F_S substitutional impurity in unsupported Janus monolayer WSSe with 2H structure by rev-vdW-DF2 (remark: not checked against measurements) -> charge-neutral formation energy with respect to F2 gas and α-sulfur 0.08 eV
free-standing 2H-MoTe2 monolayer with Ti at the Te site by rev-vdW-DF2 (remark: not checked against measurements) -> formation energy when neutral (from hcp Ti and solid Te) 1.98 eV
Y on Mo's site in free-standing monolayer 2H-MoSe2 by r²SCAN+rVV10 (remark: not checked against measurements) -> E^f[D^0] with hcp Y and bcc Mo as reservoirs 0.11 eV
a vacancy of S in free-standing monolayer PdS2 (pentagonal) by r²SCAN+rVV10 (remark: not checked against measurements) -> neutral-defect formation energy with μ_S from α-S 2.12 eV, energy of formation when neutral, sulfur-rich environment 2.12 eV, energy of formation when neutral, palladium-rich environment 1.79 eV
adatom of H on free-standing monolayer WS2 (2H) under 4% biaxial tension by rev-vdW-DF2 (remark: depends on the cell's size; the same atoms are lower as another defect; not checked against measurements) -> formation energy for charge state q = 0, with H2 gas as the source 1.63 eV
Sn on S's site in free-standing monolayer 1T-HfS2 by rev-vdW-DF2 (remark: depends on the cell's size; a carrier spreads over the cell; a lower bound, as the guest's own compounds aren't counted; not checked against measurements) -> neutral defect formation energy under Hf-rich conditions, with μ_Sn referenced to α-Sn 1.27 eV, neutral defect formation energy under S-rich conditions, with μ_Sn referenced to α-Sn 3.62 eV
an adatom of S on free-standing monolayer MoS2 (2H) under 2% biaxial compression by rev-vdW-DF2 (remark: not checked against measurements) -> neutral-defect formation energy with μ_S from α-S 1.05 eV, energy of formation when neutral, molybdenum-rich environment 2.37 eV, energy of formation when neutral, sulfur-rich environment 1.05 eV
one Au adatom on unsupported puckered single-layer SnSe by r²SCAN+rVV10 (remark: not checked against measurements) -> E_f(q = 0), μ_Au = μ(fcc Au) 1.83 eV